Computed values

Compound & Symmetry & System & Method & Remark & Result \\
\hline
amorphous In-Zn-O with In:Zn = 1:1 & - & Zn atom (bonded to 4 O at 1.87 to 2.08 Å), defect-free, quenched sample 5 & HSE06 on r2SCAN geometries & such values missed their lab check; a learned potential made the glass & C_Q(⁶⁷Zn) -32.5 MHz \\
O vacancy with added H near the HfO$_{2}$/GaN(0001) interface & - & 0.8 Å into the amorphous HfO2 from interface 1, the Ga face, (0001), of GaN against HfO2 & HSE06 & one site in one model; includes a wider rearrangement of the stack; not checked against measurements & E$_{bind}$ of H (isolated-atom reference, positive = stable against loss of the atom), same charge +1 with and without the atom 3.55 eV; E$_{bind}$ of H (isolated-atom reference, positive = stable against loss of the atom), same charge 0 with and without the atom 1.05 eV; E$_{bind}$ of H (isolated-atom reference, positive = stable against loss of the atom), same charge -1 with and without the atom 2.76 eV; BE w.r.t. free H atom (positive = bound, E$_{F}$ at GaN CB edge) 2.35 eV \\
CCC* dissociation into C2* and C* on Ni(111) & - & - & rev-vdW-DF2 & not checked against measurements & ΔE of reaction with adsorbates at infinite separation 0.28 eV \\
O/Au(111) with 10.3 O atoms nm⁻² adsorbed on the originally clean surface & - & reaction H2O(g) → O(surface) + H2(g), 0.87 nm² cell & RPBE//r2SCAN+rVV10 & r2SCAN+rVV10 missed its lab check; a rebuilt layer, which a real surface needn't reach & average ΔE of reaction over the coverage range from zero to the present coverage 2.55 eV \\
layered perovskite Sr$_{5}$Ti$_{4}$O$_{13}$ (Ruddlesden-Popper type) with Ca occupying 2 of the Sr sites in every 2 formula units & - & lowest arrangement found, stress-free, space group Cc & PBEsol & not checked against measurements & calculated energy band gap 1.84 eV \\
Ag (silver) & No. 225 & substitutional In-Ni pair (both on Ag sites), 108-site supercell, 4.12 Å apart, on lattice sites 4.11 Å apart, sharing 4 host neighbours & r2SCAN & - & nearest Ni–Ag separation 2.84 Å; displacement of Ni from the ideal lattice site 0.01 Å \\
amorphous In-Zn-O with In:Zn = 2:1 & - & O atom (bonded to 4 In; 2.67 Å from the defect) at interstitial H (charge -1; as H on metal; nearest metals Zn at 1.7 Å, In at 1.9 Å, In at 2.7 Å, In at 3.1 Å and In at 3.2 Å) & LAK on r2SCAN geometries & such values missed their lab check; a learned potential made the glass; usually not the lowest form at this charge & ¹⁷O NMR quadrupolar coupling parameter C_Q -2.35 MHz \\
aqueous-phase [Ti(C$_{2}$H$_{3}$O$_{3}$)(OH)(H$_{2}$O)$_{4}$]2+ & - & octahedral, singlet, ligand bound by 1 alcohol O, protonated at carboxyl O; ligand, in any protonation state: glycolate & ωB97M-V/SMD//B3LYP-D4 with no outer waters & - & Ti–O Wiberg bond order to the ligand's alcohol group 1.19; Wiberg bond order of the Ti–hydroxide bond 1.17; smallest Ti–O(water) Wiberg bond index (WBI) 0.32; largest Wiberg index between titanium and any aqua ligand 0.45 \\
gas-phase abstraction Rh(EtCp)(chd) + OH → Rh(cyclo[C(CHCH3)CHCHCHCH])(chd) + H2O & - & chd: 1,3-cyclohexadiene & ωB97M-V//ωB97X-D3(BJ) & this method missed its lab check on activation energies; a lower saddle may exist & activation enthalpy ΔH‡ at 298 K for the doublet pathway from isolated reactants -6.3 kJ mol⁻¹ \\
wurtzite GaN with Zn on 8.33% of the cation sites and Zr on 8.33% of the cation sites & - & (0001) film at +2% biaxial strain, one quasi-random Ga40Zn4Zr4N48 cell & r2SCAN & the same calculation in HSE06 missed its lab check & calculated energy band gap (counting any defect levels) 1.87 eV \\
isolated slab with 8 metal-atom layers built from bulk P42/nmc Hf$_{0.5}$Zr$_{0.5}$O$_{2}$ in the (112) orientation & - & indexed on a 3.6 × 3.6 × 5.2 Å cell, Hf and Zr in alternate planes, with 2 H2O taken up on each face per 37 Å² cell & r2SCAN+rVV10 & the same calculation in HSE06 missed its lab check; it may have no barrier to the lower form; sensitive to the arrangement of H; only metastable; the k-mesh can miss a band edge & IE from the bulk valence band edge (higher-E$_{vac}$ face) 6.95 eV; ionization energy (IE) from the bulk VBM to the lower of the two faces' vacuum levels 6.49 eV \\
amorphous 2:1:1 indium-gallium-zinc oxide & - & metal atom (of those within 4 Å) whose 1s level changes most at interstitial H (charge +1) & LAK ΔSCF on r2SCAN geometries & not checked against measurements; a learned potential made the glass; some sites include a lasting rearrangement of the glass & Ga 2p ΔBE spread (1σ over the 7 selected sites that are Ga) 0.30 eV; In 3d ΔBE spread (1σ over the 19 selected sites that are In) 0.30 eV \\